DFT results

tetragonal Sr4As2N (No. 139) by HISS → computed E_gap 0.00 eV
orthorhombic Ta2HfC3 (No. 71) by TM → computed E_gap 0.00 eV